Within HSE06 on r²SCAN geometries, an O atom (bonded to 1 In, 1 Ga and 1 Zn; to 1 In, 1 Ga and 2 Zn without the defect; 2.82 Å from the defect) at an O vacancy (charge +2; the missing O was bonded to 2 In and 2 Zn; nearest metals Zn at 1.7 Å, In at 2.6 Å, Ga at 3.0 Å, Zn at 3.1 Å and Zn at 3.2 Å) in amorphous In-Ga-Zn oxide (In:Ga:Zn = 1:1:2) (remark: such values missed their lab check; a learned potential made the glass; includes a lasting rearrangement of the glass) is found to have a C_Q(¹⁷O) of 3.46 MHz.